Calculated properties

r2SCAN+rVV10 predicts that non-crystalline Si–P–Al–O (22.6 at.% Si, 6.9 at.% P, 3.3 at.% Al and 67.3 at.% O) (remark: a learned potential made the glass) has an amorphous limit of thermal conductivity (Cahill–Pohl) at room temperature of 1.0 W m⁻¹ K⁻¹, a high-T Cahill-Watson-Pohl minimum thermal conductivity of 1.2 W m⁻¹ K⁻¹, a longitudinal wave velocity of 5.67 km s⁻¹ and a shear-wave velocity V_S of 3.41 km s⁻¹.

r2SCAN+rVV10 gives non-crystalline Si–O–N (38.5 at.% Si, 30.8 at.% O and 30.8 at.% N) (remark: a learned potential made the glass) an amorphous limit of thermal conductivity (Cahill–Pohl) at room temperature of 1.4 W m⁻¹ K⁻¹, a high-T Cahill-Watson-Pohl minimum thermal conductivity of 1.9 W m⁻¹ K⁻¹, a longitudinal wave velocity of 8.38 km s⁻¹ and a shear-wave velocity V_S of 4.89 km s⁻¹.

r2SCAN+rVV10 gives non-crystalline Si–Ca–O–N (38.5 at.% Si, 3.3 at.% Ca, 14 at.% O and 44.2 at.% N) (remark: a learned potential made the glass) an amorphous limit of thermal conductivity (Cahill–Pohl) at room temperature of 1.5 W m⁻¹ K⁻¹, a high-T Cahill-Watson-Pohl minimum thermal conductivity of 2.1 W m⁻¹ K⁻¹, a longitudinal wave velocity of 8.91 km s⁻¹ and a shear-wave velocity V_S of 5.17 km s⁻¹.

r2SCAN+rVV10 predicts that non-crystalline Ta–Zr–Al–O (14.2 at.% Ta, 10.6 at.% Zr, 7.4 at.% Al and 67.8 at.% O) (remark: a learned potential made the glass) has an amorphous limit of thermal conductivity (Cahill–Pohl) at room temperature of 0.95 W m⁻¹ K⁻¹, a high-T Cahill-Watson-Pohl minimum thermal conductivity of 1.1 W m⁻¹ K⁻¹, a longitudinal wave velocity of 5.02 km s⁻¹ and a shear-wave velocity V_S of 2.67 km s⁻¹.

r2SCAN+rVV10 gives non-crystalline SiTe (atomic ratio Si:Te = 44:56) (remark: a learned potential made the glass; its conductivities tend to be high) an amorphous limit of thermal conductivity (Cahill–Pohl) at room temperature of 0.30 W m⁻¹ K⁻¹, a high-T Cahill-Watson-Pohl minimum thermal conductivity of 0.30 W m⁻¹ K⁻¹, a longitudinal wave velocity of 2.64 km s⁻¹ and a shear-wave velocity V_S of 1.49 km s⁻¹.

r2SCAN+rVV10 gives non-crystalline Si–Mg–La–O (24.4 at.% Si, 9.6 at.% Mg, 3 at.% La and 63 at.% O) (remark: a learned potential made the glass) an amorphous limit of thermal conductivity (Cahill–Pohl) at room temperature of 1.1 W m⁻¹ K⁻¹, a high-T Cahill-Watson-Pohl minimum thermal conductivity of 1.2 W m⁻¹ K⁻¹, a longitudinal wave velocity of 5.68 km s⁻¹ and a shear-wave velocity V_S of 3.30 km s⁻¹.

r2SCAN+rVV10 gives non-crystalline BC (atomic ratio B:C = 69:31, mass density 2.101 g cm⁻³) (remark: a learned potential made the glass) an amorphous limit of thermal conductivity (Cahill–Pohl) at room temperature of 1.8 W m⁻¹ K⁻¹, a high-T Cahill-Watson-Pohl minimum thermal conductivity of 3.4 W m⁻¹ K⁻¹, a longitudinal wave velocity of 11.8 km s⁻¹ and a shear-wave velocity V_S of 7.14 km s⁻¹.

r2SCAN+rVV10 predicts that non-crystalline Ta–Zr–O (17.6 at.% Ta, 12.8 at.% Zr and 69.6 at.% O) (remark: a learned potential made the glass) has an amorphous limit of thermal conductivity (Cahill–Pohl) at room temperature of 0.88 W m⁻¹ K⁻¹, a high-T Cahill-Watson-Pohl minimum thermal conductivity of 0.96 W m⁻¹ K⁻¹, a longitudinal wave velocity of 4.59 km s⁻¹ and a shear-wave velocity V_S of 2.47 km s⁻¹.

r2SCAN+rVV10 predicts that non-crystalline GeSbSe (atomic ratio Ge:Sb:Se = 21:6:73) (remark: a learned potential made the glass; its conductivities tend to be high) has an amorphous limit of thermal conductivity (Cahill–Pohl) at room temperature of 0.24 W m⁻¹ K⁻¹, a high-T Cahill-Watson-Pohl minimum thermal conductivity of 0.25 W m⁻¹ K⁻¹, a longitudinal wave velocity of 2.09 km s⁻¹ and a shear-wave velocity V_S of 1.13 km s⁻¹.

r2SCAN+rVV10 predicts that non-crystalline GeAsTe (atomic ratio Ge:As:Te = 27:31:42) (remark: a learned potential made the glass; its conductivities tend to be high) has an amorphous limit of thermal conductivity (Cahill–Pohl) at room temperature of 0.29 W m⁻¹ K⁻¹, a high-T Cahill-Watson-Pohl minimum thermal conductivity of 0.30 W m⁻¹ K⁻¹, a longitudinal wave velocity of 2.49 km s⁻¹ and a shear-wave velocity V_S of 1.36 km s⁻¹.

r2SCAN+rVV10 gives non-crystalline B–Si–Al–O (27.1 at.% B, 6.2 at.% Si, 5.4 at.% Al and 61.2 at.% O) (remark: a learned potential made the glass; the cells have voids) an amorphous limit of thermal conductivity (Cahill–Pohl) at room temperature of 0.90 W m⁻¹ K⁻¹, a high-T Cahill-Watson-Pohl minimum thermal conductivity of 0.99 W m⁻¹ K⁻¹, a longitudinal wave velocity of 4.51 km s⁻¹ and a shear-wave velocity V_S of 2.66 km s⁻¹.

r2SCAN+rVV10 gives non-crystalline Al–Zr–O (29.9 at.% Al, 8.4 at.% Zr and 61.7 at.% O) (remark: a learned potential made the glass) an amorphous limit of thermal conductivity (Cahill–Pohl) at room temperature of 1.3 W m⁻¹ K⁻¹, a high-T Cahill-Watson-Pohl minimum thermal conductivity of 1.7 W m⁻¹ K⁻¹, a longitudinal wave velocity of 7.11 km s⁻¹ and a shear-wave velocity V_S of 3.90 km s⁻¹.

r2SCAN+rVV10 gives amorphous As37Ge24Se39 (remark: a learned potential made the glass; its conductivities tend to be high) an amorphous limit of thermal conductivity (Cahill–Pohl) at room temperature of 0.33 W m⁻¹ K⁻¹, a high-T Cahill-Watson-Pohl minimum thermal conductivity of 0.33 W m⁻¹ K⁻¹, a longitudinal wave velocity of 2.60 km s⁻¹ and a shear-wave velocity V_S of 1.44 km s⁻¹.

r2SCAN+rVV10 gives non-crystalline Na–O–Si (16.7 at.% Na, 58.3 at.% O and 25 at.% Si) (remark: a learned potential made the glass) an amorphous limit of thermal conductivity (Cahill–Pohl) at room temperature of 0.96 W m⁻¹ K⁻¹, a high-T Cahill-Watson-Pohl minimum thermal conductivity of 1.1 W m⁻¹ K⁻¹, a longitudinal wave velocity of 5.14 km s⁻¹ and a shear-wave velocity V_S of 3.04 km s⁻¹.

r2SCAN+rVV10 gives non-crystalline Sn–Si–O (24.7 at.% Sn, 8.7 at.% Si and 66.7 at.% O) (remark: a learned potential made the glass) an amorphous limit of thermal conductivity (Cahill–Pohl) at room temperature of 0.94 W m⁻¹ K⁻¹, a high-T Cahill-Watson-Pohl minimum thermal conductivity of 1.0 W m⁻¹ K⁻¹, a longitudinal wave velocity of 4.98 km s⁻¹ and a shear-wave velocity V_S of 2.70 km s⁻¹.

r2SCAN+rVV10 gives non-crystalline GeSiAsSe (atomic ratio Ge:Si:As:Se = 28:24:8:40) (remark: a learned potential made the glass; its conductivities tend to be high) an amorphous limit of thermal conductivity (Cahill–Pohl) at room temperature of 0.45 W m⁻¹ K⁻¹, a high-T Cahill-Watson-Pohl minimum thermal conductivity of 0.46 W m⁻¹ K⁻¹, a longitudinal wave velocity of 3.40 km s⁻¹ and a shear-wave velocity V_S of 1.94 km s⁻¹.